DFT results

PBE predicts that monoclinic Pb₅SnGe₆Si₈ (Pm, No. 6) has a mixing energy relative to Sn₃Ge₃Si₄ and Pb₃Ge₃Si₄ in the Cm structure of 0.349 meV atom⁻¹.
r²SCAN0 predicts that monoclinic AlScInYN₄ (P2/m, No. 10) (remark: doubtful: it includes the strain energy of another functional's geometry) has a mixing energy relative to Y₂ScAlN₄ and In₂ScAlN₄ in the P2/m structure of -37.66 meV atom⁻¹.
PBEsol gives the (100) surface plane of orthorhombic TiGeO₄ (Cmmm, No. 65) (9.6 Å film) an average distance from each atom to its closest neighbor of 1.860 Å, a vertical distance between the film's topmost and bottommost nuclei of 8.797 Å and a minimum distance between any two atoms of 1.809 Å.
rev-vdW-DF2 gives a 2D sheet of tetragonal AlPd₄RuI₂ (I4/mmm, No. 139) (2 layers) a vacuum work function of 4.74 eV.
PBE gives hexagonal FeBC (P6₃mc, No. 186) a magnetic moment per atom of 0.89 μB/atom.
PBEsol gives neutral V_Si (site 3 of 4) in tetragonal Si₇C (P4̄m2, No. 115) (32-atom cell) an average outward relaxation of the first-neighbor shell around the defect of -0.384 Å and a displacement d_max of the most displaced host atom of 0.400 Å.
PET-OMat-S+D3(BJ) (machine-learned potential) gives neutral V_S (site 5 of 7) in monoclinic ordered MoS₁.₇₅Se₀.₂₅ (Pm, No. 6) (24-atom cell, from the pure elements) a defect formation enthalpy ΔHf of 3.43 eV.
PBEsol predicts that the (010) surface plane of monoclinic ordered GeS₀.₅Te₀.₅ (Cm, No. 8) (13.9 Å film) (remark: doubtful: the k-points may have missed a band edge, or a crossing of bands) has a valence band maximum below the vacuum level of 4.77 eV.
PET-MAD-S 1.6 (machine-learned potential) predicts that the (010) surface plane of orthorhombic PdPtGeSi (Pmc2₁, No. 26) (12.2 Å film) has a surface energy of 1.59 J/m^2.
PBEsol gives a neutral Ta vacancy in a sheet of LiTa2S4 (28-atom cell, from the pure elements) a defect formation enthalpy ΔHf of 5.11 eV.
PBE predicts that the (112̄0) surface plane of rhombohedral Ga₂In₃P₂As₃ (R3m, No. 160) (4.2 Å film) has a theoretical energy band gap of 1.68 eV.
PBE predicts that Li4Hf2MoWO12 (C2) has a formation energy per atom of -2.53 eV/atom.